First-principles data

As3 Y2 Zr1 (space group #139) | DFT (r2SCAN) | plasma frequency 4.08 eV | rms Fermi velocity 7.29 ×10⁵ m/s | resistivity times mean free path 22.1 ×10⁻¹⁶ Ω m² | lowest plasma frequency 4.01 eV | highest plasma frequency 4.22 eV | resistivity times mean free path along best axis 21.9 ×10⁻¹⁶ Ω m²
Au4 Pd1 Sc1 (space group #12) | DFT (r2SCAN) | plasma frequency 4.40 eV | rms Fermi velocity 5.53 ×10⁵ m/s | resistivity times mean free path 15.4 ×10⁻¹⁶ Ω m² | lowest plasma frequency 4.17 eV | highest plasma frequency 4.59 eV | resistivity times mean free path along best axis 14.1 ×10⁻¹⁶ Ω m²